According to LAK on r²SCAN geometries, an O atom (bonded to 3 In and 1 Zn; 3.30 Å from the defect) at an O vacancy (charge +2; the missing O was bonded to 1 In, 1 Ga and 2 Zn; nearest metals Zn at 1.9 Å, Ga at 2.0 Å, In at 2.0 Å, Zn at 2.7 Å and Zn at 3.7 Å) in amorphous mixed oxide of indium, gallium and zinc in the atomic proportions 2:1:1 (remark: such values missed their lab check; a learned potential made the glass; includes a lasting rearrangement of the glass) has a ¹⁷O quadrupole coupling C_Q (eQV_zz/h) of 1.62 MHz.
According to r²SCAN+rVV10//rev-vdW-DF2, the elementary step Si3H8(ads) + F(ads) → SiH3SiH2SiH2(ads) + HF(ads) on tetragonal MoSi2(112) with Si termination (remark: the same calculation in rev-vdW-DF2 missed its lab check) has a transition-state energy relative to the separately adsorbed reactants of 2.06 eV.
At the RPBE//rev-vdW-DF2 level, the surface reaction CHCHCHCC* + O* ⟶ CCHCHCC* + OH* on the Mo(111) slab shows a transition-state energy relative to the separately adsorbed reactants of 0.77 eV.
According to DD-PBE0 on HSE06 geometries, an Ir atom occupying a Ga lattice site in InGaZnO4 (P2/m, monoclinic) (Ga and Zn ordered in rows, charge +1, spin 1/2, about Cs symmetry, nucleus: Ir with 5 O at 1.89 to 2.06 Å, part of the defect and with the most spin) (remark: transition-metal guests' couplings missed their lab check; much of the isotropic part may be the PAW potential's error; the PAW potential made test molecules' isotropic parts too large; the orbital term is left out, and may be large; the isotropic part lacks core polarization) has an isotropic ¹⁹³Ir hyperfine coupling a of -92.7 MHz.
According to PBEsol, interstitial C at the coincidence interface of C54 TiSi2(001) with Ta-terminated WC-type TaN(0001) (one solute atom in 1.38 nm², cells matched 7:19 at the surfaces, in-plane twist 4.2°, TaN strains -1.2% and -1.8%, abc setting ordered shortest to longest) (remark: the same calculation in r2SCAN missed its lab check; an idealized interface, with no sites tried inside the TaN; the conductor would break within itself first) has a Rice-Wang strengthening energy per solute atom (positive = strengthening, negative = embrittling), solute remaining on the TiSi2 surface of -0.09 eV.
According to HSE06, C on Si's site next to a vacancy of O in α-quartz SiO2 (P3221) (charge -1, spin 1/2, about C1 symmetry) has a total spin population on the C atoms of 0.69 electrons, a total spin population on the O atoms of 0.23 electrons and a total spin population on the Si atoms of 0.08 electrons.
At the r²SCAN+rVV10 level, Ge(100)-(2×1) with one SH and one H on each dimer (SH all on the same side of the row) and adsorbed AlCl3 (molecular adsorption, coverage 0.78 nm⁻²) shows a net Bader charge of the adsorbate of -0.02 e and an adsorption-induced vacuum level shift of 0.83 eV.
According to LAK on r²SCAN geometries, a Ga atom (bonded to 4 O; 3.03 Å from the defect) at interstitial H (charge -1; as a hydroxyl; nearest metals Zn at 2.4 Å, Zn at 2.4 Å, In at 2.6 Å, In at 2.7 Å and In at 2.9 Å) in amorphous mixed oxide of indium, gallium and zinc in the atomic proportions 3:1:2 (remark: such values missed their lab check; a learned potential made the glass; the structure isn't a minimum in HSE06; it may ionize in a larger cell; metals trap two of the electrons, and in HSE06 such forms are almost never as stable as charge +1; includes a lasting rearrangement of the glass; the sign means little, as η is near 1) has a NQCC C_Q for Ga-71 of -11.4 MHz.